O6Pb2TaTi in P4/mmm (-0.5% [100] uniaxial strain) was studied in SevenNet-l3i5 (machine-learned potential), where its E(ε) − E(0) equals 0.264 meV per atom and its uniaxial tensile stress (negative in compression) equals -1.295 GPa.

HfN6Zr5 in P-6m2 was studied in PBE, where its enthalpy of formation equals -1.7 eV per atom.

AlCNbTi in P-3m1 was studied in PBEsol, where its D(E) averaged from about 0.4 eV below to about 0.4 eV above EF equals 0.343 states/eV per atom.

Ga4Cl7 in R-3m (at 6 GPa) was studied in r2SCAN, where its average electron effective mass equals 0.55 m_0.

CuPt-ordered In2PAs in R3m was studied in PBEsol (remark: without LO-TO splitting), where its ω_max(Γ) equals 300 cm^-1.

ordered Ga0.5Al0.5As in P-4m2 (fixed GaAlP2 cell) was studied in PBE, where its frequency of the lowest Γ-point optical mode (negative values denote imaginary frequencies) equals 62.66 cm^-1 and its average ε∞ equals 10.45.

Within PET-MAD-S 1.6 (machine-learned potential), PtPdTe4 in P2/m (-1% biaxial strain in the (001) plane) is found to have a mean atomic volume of 25 A^3/atom.

Al4P2AsSb in Pmm2 (+1.5% uniaxial strain along [100], other dimensions held) was studied in PBE, where its frequency of the lowest Γ-point optical mode (negative values denote imaginary frequencies) equals 72.74 cm^-1.

Within PET-OMat-S (machine-learned potential), RuCo2NiSi8 in Cm is found to have a mean atomic volume of 14 A^3/atom.

Within r2SCAN, Ba2SrTi3O9 in Cmmm (+2.4% uniaxial strain along [100]) is found to have a computed Eg^dir of 2.280 eV.

Ca2FSb in R-3m was studied in LDA, where its average electron effective mass equals 0.26 m_0.

Within PBEsol, MnCoPtNi in Pmmm (-1.5% biaxial strain in the (001) plane) is found to have an a-axis length of 3.534 Å, a lattice constant b of 3.556 Å, a c of 3.720 Å, a density ρ of 13.06 g/cm3, a mean nearest-neighbor separation of 2.507 Å and a minimum distance from Pt to its nearest neighbors of 2.507 Å.

Within PBE+D3(BJ), AlCu2InO4 in P-3m1 (-1.6% biaxial strain in the (0001) plane) is found to have an E(ε) − E(0) of 4.388 meV per atom and a direction-averaged in-plane stress σip (positive for tension) of -3.804 GPa.

Within PBE, MoSeTe in P-6m2 (remark: doubtful) is found to have a directionally averaged hole effective mass (harmonic mean) of 0.984 m_0.

CoCu3Pt3 in Imm2 (+0.75% (001) biaxial strain) was studied in PBE, where its total magnetic moment per atom equals 0.3 Bohr magnetons per atom.

Within HSE06, BGaN2 in P3m1 is found to have a computed Eg^dir of 4.787 eV.